DFT results

We ran r²SCAN+rVV10 on the reaction GeCl4(g) → GeCl3* + Cl* (dissociative adsorption) at two top atoms that surface each other across a trough (bare Si and bare Si) on H-covered Si(110) surface, apart from the reacting sites (1.25 nm² surface cell) and found that its ZPE contribution to the surface reaction barrier E_a, referenced to the adsorbed reactant is -0.02 eV, its zero-point vibrational energy (ZPVE) correction to the TS energy, relative to the separated reactants is -0.01 eV, its change in the pre-reaction adsorption energy on including ZPE is 0.01 eV and its ZPE contribution to the overall reaction energy, from the separated reactants to the product is 0.04 eV.
We ran r²SCAN+rVV10 on the etch step (*O)2SiF2 + HF(g) → (*O)SiF3 + *OH (HF breaking the Si-O back bond, with a neighbouring group of the surface as the proton's relay) on OH-covered SiO2 (0001) surface (α-quartz model) with 9.7 silanediol-type hydroxyls per nm², counted as OH (1.44 nm² surface cell) (remark: the saddle covers only a later part of the step) and found that its zero-point energy contribution to the activation energy from the adsorbed state is -0.01 eV and its ZPE correction to E_TS (referenced to separated reactants) is 0.08 eV.